Relaxed structures from a DFT study of Li on Ta's site in TaC (Fm-3m)

They can include metastable forms and reference structures, such as a clean host or a free molecule. Learned potentials proposed many of the starting structures, and made any amorphous part.

A periodic cell (C64LiTa63), relaxed in PBEsol:
128
Lattice="0 8.8778 8.8778 8.8778 0 8.8778 8.8778 8.8778 0" pbc="T T T"
Ta 2.186 0.001 2.188
C 2.216 2.219 2.218
Ta 4.437 2.219 2.217
C 4.437 4.44 2.217
Ta 6.658 4.44 2.217
C 6.658 6.661 2.218
Ta 8.876 6.691 2.187
C 8.876 8.879 2.226
Ta 4.437 0.002 4.438
C 4.437 2.219 4.438
Ta 6.658 2.219 4.438
C 2.215 4.44 4.438
Ta 4.437 4.44 4.438
C 6.658 4.44 4.438
Ta 8.876 4.44 4.439
C 4.437 6.662 4.438
Ta 6.658 6.662 4.439
C 8.876 6.664 4.433
Ta 11.093 6.662 4.439
C 6.66 8.879 4.433
C 11.092 8.879 4.433
Ta 6.658 11.097 4.439
C 8.876 11.095 4.433
Ta 11.093 11.097 4.439
Ta 8.876 8.879 4.463
Ta 6.688 0.001 6.689
C 6.658 2.22 6.659
Ta 8.876 2.19 6.689
C 4.437 4.44 6.66
Ta 6.658 4.441 6.66
C 8.876 4.435 6.662
Ta 11.093 4.441 6.66
C 2.216 6.661 6.659
Ta 4.437 6.662 6.66
C 6.656 6.659 6.657
Ta 8.876 6.66 6.659
C 11.096 6.66 6.658
Ta 13.314 6.662 6.66
C 4.431 8.879 6.662
Ta 6.657 8.879 6.658
C 8.876 8.879 6.672
Ta 11.094 8.879 6.658
C 13.32 8.879 6.662
Ta 4.437 11.097 6.66
C 6.656 11.099 6.657
Ta 8.876 11.098 6.659
C 11.095 11.099 6.657
Ta 13.314 11.097 6.66
Ta 6.658 13.318 6.66
C 8.876 13.324 6.662
Ta 11.093 13.318 6.66
Li 8.876 0.001 8.877
Ta 6.688 2.189 8.878
C 8.876 2.227 8.877
Ta 11.064 2.189 8.877
Ta 4.437 4.44 8.877
C 6.66 4.435 8.877
C 11.091 4.435 8.877
Ta 13.315 4.44 8.877
Ta 8.876 4.465 8.877
Ta 2.186 6.691 8.877
C 4.431 6.663 8.877
Ta 6.657 6.661 8.877
C 8.876 6.674 8.877
Ta 11.095 6.661 8.877
C 13.32 6.664 8.877
Ta 15.565 6.691 8.877
C 2.224 8.879 8.877
Ta 4.461 8.879 8.877
C 6.671 8.879 8.877
Ta 8.876 8.879 8.877
C 11.081 8.879 8.877
Ta 13.29 8.879 8.877
C 15.528 8.879 8.877
C 4.431 11.095 8.877
Ta 6.657 11.098 8.877
C 8.876 11.084 8.877
Ta 11.095 11.098 8.877
C 13.32 11.095 8.877
C 6.66 13.324 8.877
Ta 8.876 13.294 8.877
C 11.091 13.324 8.877
C 8.876 15.531 8.877
Ta 8.876 2.19 11.065
Ta 6.658 4.441 11.095
C 8.876 4.435 11.093
Ta 11.093 4.441 11.095
Ta 4.437 6.662 11.095
C 6.656 6.659 11.097
Ta 8.876 6.66 11.096
C 11.095 6.66 11.097
Ta 13.314 6.662 11.095
C 4.431 8.879 11.093
Ta 6.657 8.879 11.096
C 8.876 8.879 11.082
Ta 11.094 8.879 11.096
C 13.32 8.879 11.093
Ta 15.566 8.879 11.066
C 6.656 11.099 11.097
Ta 8.876 11.098 11.096
C 11.095 11.099 11.097
Ta 13.314 11.097 11.095
C 15.535 11.097 11.095
C 8.876 13.324 11.093
Ta 11.093 13.318 11.095
C 13.315 13.318 11.094
C 11.094 15.539 11.095
Ta 8.876 4.44 13.316
Ta 6.658 6.662 13.316
C 8.876 6.664 13.322
Ta 11.093 6.662 13.316
C 6.66 8.879 13.322
Ta 8.876 8.879 13.292
C 11.091 8.879 13.322
Ta 13.314 8.879 13.316
C 8.876 11.095 13.322
Ta 11.093 11.097 13.316
C 13.314 11.097 13.316
C 11.093 13.318 13.316
Ta 13.314 13.318 13.316
C 15.536 13.318 13.316
C 13.315 15.54 13.316
C 8.876 8.879 15.529
C 11.094 11.097 15.537
C 13.314 13.318 15.538
C 15.535 15.539 15.537
Ta 8.876 6.691 15.567
Ta 11.063 8.879 15.567
